| Crystal | Space group | Case | Method | Remark | Work function [eV] |
|---|---|---|---|---|---|
| ZrMoSi(001) surface | Pnma | 8.2 Å film | hybrid DFT (HSE06) | - | 4.15 |
| EuFeO3(100) surface | Pnma | 8.0 Å film | hybrid DFT (HSE06) | not the ground state; doubtful: the run may have ended in a false, metastable or unconverged electronic or spin state | 4.79 |
| Ta4GeSi | P4/mcc | (101) surface, 3.9 Å film | r2SCAN+SOC | - | 4.25 |
| Y2RhSn | P21/m | (010) surface, 7.7 Å film | r2SCAN+SOC | - | 3.36 |
| Pt7Ag5(100) surface | P2/m | 5.9 Å film | DFT (r2SCAN) | - | 5.18 |
| CaScTiPt2(100) surface | I-4m2 | 13.1 Å film | HISS | - | 3.28 |
| Sc3Ir2Zn(110) surface | P4/mmm | 4.5 Å film | SG4 | - | 3.49 |
| TiNi2Si3(101) surface | I4/mmm | 3.7 Å film | hybrid DFT (HSE06) | doubtful | 4.56 |
| Ag2PdO2(010) surface | Immm | 6.7 Å film | DFT (r2SCAN) | - | 4.82 |
| Ca2Pt2In | C2/c | (010) surface, 5.6 Å film | DFT (r2SCAN) | - | 3.32 |
| Ir5Pt(100) surface | Cmmm | 5.8 Å film | HSEsol | - | 5.67 |
| PtSbSe(001) surface | P213 | 6.3 Å film | rev-vdW-DF2 | - | 4.80 |
| K2IrBr6(001) surface | C2/m | 17.8 Å film | r2SCAN+rVV10 | - | 5.95 |
| Au5Zn2Ga2 | - | (001) film, about 10 Å thick (on the ordered crystal's own axes), with Cu for the outermost Au | DFT (PBEsol) | - | 4.31 |
| Co2ZrGe2 | I4/mmm | (100) surface, 3.8 Å film | DFT (PBEsol) | - | 4.45 |
| Ni2Al5 | - | (001) film, about 10 Å thick | HISS | - | 4.49 |
| Hf4C2SbAs(11-20) surface | P-6m2 | 8.4 Å film | DFT (r2SCAN) | - | 3.93 |
| AuAg8(100) surface | I4/mmm | 17.2 Å film | GAM | - | 4.01 |
| LaYAgCu(110) surface | P4mm | 10.0 Å film | hybrid DFT (HSE06) | - | 2.96 |
| ZrTaSi(100) surface | P4/nmm | 3.8 Å film | DFT (PBEsol) | - | 3.86 |
| MgSnP(100) surface | P4/nmm | 4.4 Å film | DFT (r2SCAN) | - | 4.14 |
| Ti2Nb2C3N(11-20) surface | R-3m | 7.7 Å film | DFT (r2SCAN) | - | 3.61 |
| Ti2NbSi6(001) surface | C222 | 19.7 Å film | DFT (r2SCAN) | - | 3.79 |
| Zr2BN(100) surface | Cmcm | 8.3 Å film | r2SCAN+rVV10 | - | 3.70 |